{"compound": "tin monotelluride (SnTe)", "space_group": "Pnma, orthorhombic", "system": "at 2 gigapascals", "method": "MS1", "DOS near E_F (about ±0.2 eV) [states/eV per atom]": 0.045}
{"compound": "hafnium germanate (HfGeO4)", "space_group": "P2_12_12, orthorhombic", "method": "DFT (PBEsol)", "orientationally averaged effective hole mass (harmonic average) [m_0]": 1.473, "VRH shear modulus G [GPa]": 76.96, "Young's modulus E in the Hill approximation [GPa]": 205.4, "ν_VRH": 0.335, "longitudinal wave velocity of the polycrystalline aggregate [km s⁻¹]": 6.158}
{"compound": "ordered In0.6Al0.4P", "space_group": "I-4m2, tetragonal", "method": "PET-OMAD-S (machine-learned potential)", "bulk modulus [GPa]": 72}
{"compound": "CdHg2S3", "space_group": "P3m1, trigonal", "method": "DFT-LDA", "remark": "doubtful: the gap is so narrow that the bands may be crossed or inverted", "computed smallest valence-to-conduction band gap at the same k-point [eV]": 0.031}
{"compound": "CaSnTeO6", "space_group": "P312, trigonal", "method": "optPBE-vdW", "elastic stiffness constant C13 [GPa]": 51.57, "elastic stiffness constant C33 [GPa]": 104.8, "elastic stiffness constant C44 [GPa]": 43.40, "ν_VRH": 0.280, "longitudinal wave velocity of the polycrystalline aggregate [km s⁻¹]": 5.695, "polycrystalline transverse sound velocity [km s⁻¹]": 3.147}
{"compound": "Bi2Se2IBr", "space_group": "Pm", "system": "+0.8% uniaxial strain along [001]", "method": "DD-r²SCANH", "computed smallest valence-to-conduction band gap at the same k-point [eV]": 2.505}
{"compound": "CaZnSn", "space_group": "P63mc", "system": "at 1.5 GPa", "method": "DFT-LDA", "remark": "without LO-TO splitting", "ω_max(Γ) [cm⁻¹]": 241}
{"compound": "Pt2AgSn", "space_group": "Fm-3m", "method": "r2SCAN meta-GGA", "enthalpy of formation [eV atom⁻¹]": -0.24}
{"compound": "BaScSiF", "space_group": "P4/nmm", "system": "+1.5% biaxial strain in the (100) plane", "method": "MACE-MPA-0 (machine-learned potential)", "remark": "without LO-TO splitting", "ω_max(Γ) [cm⁻¹]": 287}
{"compound": "Cd2Be4S3Se3", "space_group": "P3m1, trigonal", "method": "PET-MAD-S 1.6 (machine-learned potential)", "cell volume per atom [Å^3/atom]": 19.2}
{"compound": "PdPt2In3", "space_group": "P-3m1, trigonal", "method": "DFT (PBEsol)", "bulk modulus [GPa]": 143}
{"compound": "Ca2CdTe3", "space_group": "P-3m1, trigonal", "method": "DFT-LDA", "computed smallest valence-to-conduction band gap at the same k-point [eV]": 1.602}
{"compound": "Sc3Ni2Zn", "space_group": "P4/mmm, tetragonal", "method": "r2SCAN meta-GGA", "cell volume per atom [Å^3/atom]": 16.5}
{"compound": "FeRu3Pt8", "space_group": "C2/m, monoclinic", "method": "DFT (PBEsol)", "remark": "not the ground state", "DOS spin polarization near E_F [%]": 3.22, "VRH shear modulus G [GPa]": 124.9, "Young's modulus E in the Hill approximation [GPa]": 327.2, "maximum phonon frequency at Γ (simulation cell) [cm⁻¹]": 233.3, "largest atomic spin magnetic moment [Bohr magnetons]": 3.098, "ν_VRH": 0.310}
{"compound": "Ti2ZnSn", "space_group": "P4/mmm, tetragonal", "method": "AM05", "computed bandgap energy [eV]": 0.00}
{"compound": "Ca2GeSe4", "space_group": "Ama2, orthorhombic", "method": "optB88-vdW", "m_e* [m_0]": 0.43}
{"compound": "RuGa2Al6", "space_group": "P-62m, hexagonal", "method": "PET-OMat-S (machine-learned potential)", "elastic stiffness constant C44 [GPa]": 36.39, "ν_VRH": 0.318, "longitudinal wave velocity of the polycrystalline aggregate [km s⁻¹]": 5.409, "polycrystalline transverse sound velocity [km s⁻¹]": 2.794, "Debye temperature derived from elastic moduli [K]": 367.1}
{"compound": "VHf2S3Se3", "space_group": "P3m1, trigonal", "method": "TASK", "DOS near E_F (about ±0.2 eV) [states/eV per atom]": 0.230, "DOS spin polarization near E_F [%]": 82.74, "largest atomic spin magnetic moment [Bohr magnetons]": 1.749}
{"compound": "TiAg2In", "space_group": "P2/m, monoclinic", "method": "r2SCAN meta-GGA", "remark": "without LO-TO splitting", "ω_max(Γ) [cm⁻¹]": 215}
{"compound": "HfRuFe4", "space_group": "F-43m, cubic", "method": "PBEsol+DMFT", "largest lasting magnetic moment of any d shell in the paramagnetic regime [Bohr magnetons]": 1.430, "largest instantaneous d-shell moment m_inst [Bohr magnetons]": 2.216, "mass enhancement factor": 3.141}
{"compound": "LiZrRuAs", "space_group": "F-43m, cubic", "method": "DFT (PBEsol)", "computed bandgap energy [eV]": 0.64}
{"compound": "InGa3P2As2", "space_group": "P3m1, trigonal", "method": "vdW-DF2", "cell volume per atom [Å^3/atom]": 25.7}
{"compound": "fluorite-type platinum dialuminide", "system": "+2.4% [111] uniaxial strain", "method": "MS1", "DOS near E_F (about ±0.2 eV) [states/eV per atom]": 0.387, "average Fermi velocity [10⁵ m/s]": 10.05, "total energy per atom referenced to zero strain [meV atom⁻¹]": 4.343, "uniaxial stress (tension positive) [GPa]": 3.175}
{"compound": "delta′-Ti2N", "space_group": "I41/amd", "system": "+2% biaxial strain in the (001) plane", "method": "HSE06 hybrid DFT", "remark": "without LO-TO splitting", "ω_max(Γ) [cm⁻¹]": 662}
{"compound": "Ni6BSi2", "space_group": "P-62m", "method": "DFT-LDA", "remark": "doubtful: it includes the strain energy of another functional's geometry", "enthalpy of formation [eV atom⁻¹]": -0.56}
{"compound": "BaPd2Ga", "space_group": "R-3m, rhombohedral", "method": "HSE06 hybrid DFT", "remark": "without LO-TO splitting", "ω_max(Γ) [cm⁻¹]": 184}
{"compound": "Ag4Sc", "space_group": "I4/m, tetragonal", "method": "r2SCAN meta-GGA", "enthalpy of formation [eV atom⁻¹]": -0.20}
{"compound": "LuSc2S4", "space_group": "C2/m, monoclinic", "method": "BEEF-vdW", "remark": "doubtful: it includes the strain energy of another functional's geometry", "energy relative to the composition-weighted average of Sc3S4 and Lu3S4 in their C2/m forms [meV atom⁻¹]": -1.928}
{"compound": "ordered AlAs0.8Sb0.2", "space_group": "I-4, tetragonal", "system": "-1.6% [001] uniaxial strain", "method": "GFN1-xTB (tight binding)", "cell volume per atom [Å^3/atom]": 22.3}
{"compound": "Ba3Se2Te", "space_group": "P-3m1, trigonal", "method": "PET-OMAD-S (machine-learned potential)", "VRH shear modulus G [GPa]": 19.28, "Young's modulus E in the Hill approximation [GPa]": 48.90, "elastic stiffness constant C11 [GPa]": 59.14, "elastic stiffness constant C12 [GPa]": 19.84, "elastic stiffness constant C13 [GPa]": 26.75, "elastic stiffness constant C33 [GPa]": 51.55}
{"compound": "LaPtAl4Ge2", "space_group": "R-3m, rhombohedral", "system": "lattice parameters set to LaNiAl4Ge2 values", "method": "r2SCAN meta-GGA", "DOS near E_F (about ±0.2 eV) [states/eV per atom]": 0.205}
{"compound": "ZrTiCl5F", "space_group": "I4mm, tetragonal", "method": "r2SCAN meta-GGA", "remark": "not the ground state; doubtful: the cell and its end members may not have kept one structure", "energy relative to the composition-weighted average of ZrTiF6 and ZrTiCl6 in their Fm-3m forms [meV atom⁻¹]": 17.05}